compound & space group & system & theory & remark & substitutional energy [eV] \\
\hline
Sn3Ge2SiN8 & Imm2 & Bi substituting for Ge, 1 in 4 & MS2 & doubtful: it includes the strain energy of another functional's geometry & 3.16 \\